{"formula": "AcSe2Tl", "sg": "R-3m", "xc": "r²SCAN", "volume [Å³ per atom]": 34.6}
{"formula": "InS2Zr", "sg": "R3m", "case": "compare: mixture", "xc": "LDA against the same mixture", "energy in LDA above the mixture of its competing phases [meV per atom]": 32}
{"formula": "H2NaSrZn2", "sg": "R3m", "xc": "r²SCAN", "density [g/cm³]": 3.64, "energy above competing phases [meV/atom]": 143, "cohesive energy [eV/atom]": 1.99, "states at Fermi level [per eV per atom]": 0.24}
{"formula": "HSeTl", "sg": "Pbcm", "xc": "r²SCAN", "magnetic moment [μB per atom]": 0.00}
{"formula": "CuLaNi4", "sg": "P-6m2", "measured": "CuLaNi4 (P6/mmm): formation enthalpy = -34.2 kcal/mol (298 K, aluminum solution calorimetry)", "xc": "r²SCAN", "formation energy [eV per atom]": -0.22}
{"formula": "B2F7Rb", "sg": "C2", "xc": "r²SCAN", "density [g/cm³]": 2.50, "energy above competing phases [meV/atom]": 13, "cohesive energy [eV/atom]": 5.07}
{"formula": "Ca2ScAsO6", "sg": "C2/m", "xc": "HSE", "calculated least direct gap [eV]": 5.12}
{"formula": "CaGa2O6Si", "sg": "P-1", "xc": "r²SCAN", "hole mass in the heaviest direction [mₑ]": 12.73, "holes' distance to the next band at their edge [eV]": 0.23, "electrons' least distance to the next band, among the states near their edge [eV]": 2.90, "holes' least distance to the next band, among the states near their edge [eV]": 0.04, "distance from the electrons' edge to the other spin's [eV]": 0.00, "distance from the holes' edge to the other spin's [eV]": 0.00}